DFT results

Ni4InAuZn2 in Cmmm, orthorhombic by GGA-PBEsol (remark: doubtful: the cell and its end members may not have kept one structure) => energy of mixing from Ni2AuZn and Ni2InZn in the I4/mmm structure -4.769 meV/atom